Computed values

W2RuB2 [P4/mbm, tetragonal] by DFT-LDA -> density of states within about 0.2 eV of the Fermi level 0.629 states/eV per atom
HfAu4Cd [C2/m, monoclinic], using the HfAu4Zn cell parameters by GGA-PBEsol -> density of states within about 0.2 eV of the Fermi level 0.299 states/eV per atom, shear modulus (Hill average) 49.11 GPa, Young's modulus (Hill average) 136.0 GPa, Poisson's ratio (Hill average) 0.384, longitudinal speed of sound in a polycrystal 3.865 km/s, transverse speed of sound in a polycrystal 1.675 km/s
HfZrTi2V2Ru2 [P-4m2, tetragonal], using the HfZrTi2Mn2Ru2 cell parameters by r²SCAN -> density of states within about 0.2 eV of the Fermi level 0.698 states/eV per atom, spin polarisation near the Fermi level -60.65 %, largest spin moment on one atom 2.187 μB
Hf2Ti4NiSb [Pm, monoclinic] by SCAN+rVV10 -> density of states within about 0.2 eV of the Fermi level 0.915 states/eV per atom
CrWTiHf2N5 [Imm2] by GGA-PBEsol -> density of states within about 0.2 eV of the Fermi level 0.397 states/eV per atom, spin polarisation near the Fermi level -8.01 %, largest spin moment on one atom 2.029 μB
ordered W1.5Mo1.5Ni [P4mm, tetragonal], [001]–[110] shear strain: +4.5% by MS-PBEl -> density of states within about 0.2 eV of the Fermi level 0.802 states/eV per atom
NbO2 [Fm-3m, cubic] by r²SCAN -> density of states within about 0.2 eV of the Fermi level 1.195 states/eV per atom, mean Fermi velocity 1.821 10⁵ m/s, shear modulus (Hill average) 71.75 GPa, Young's modulus (Hill average) 198.7 GPa, energy relative to the I41/a structure 251.4 meV/atom, Poisson's ratio (Hill average) 0.384; vs measured: NbO2 (tetragonal, I41/a): shear modulus 97.19 GPa (296 K, Hill average from single-crystal constants, ultrasonic pulse), Poisson's ratio 0.318 (298 K, Hill average from single-crystal constants, ultrasonic pulse)
Pt2Ni3Al5 [C2/m, monoclinic], +3% (001) biaxial strain, out-of-plane dimension fixed by r²SCAN -> density of states within about 0.2 eV of the Fermi level 0.388 states/eV per atom, energy relative to the unstrained cell 28.80 meV/atom, mean in-plane stress, positive in tension 11.07 GPa
blue gold (AuIn2), +0.75% uniaxial strain parallel to [111] by WC -> density of states within about 0.2 eV of the Fermi level 0.346 states/eV per atom, mean Fermi velocity 11.54 10⁵ m/s
Zr3HfCN3 [P4/mmm, tetragonal] by rVV10 -> density of states within about 0.2 eV of the Fermi level 0.310 states/eV per atom
Pb2SnSiAs4 [I-42m, tetragonal] by r²SCAN -> density of states within about 0.2 eV of the Fermi level 0.340 states/eV per atom
NbMoCr3C2 [Cm, monoclinic], -1% uniaxial strain parallel to [001] by HSEsol (remark: doubtful: the average over energy may be far from the value at the Fermi level itself, and can even change the other way) -> density of states within about 0.2 eV of the Fermi level 0.401 states/eV per atom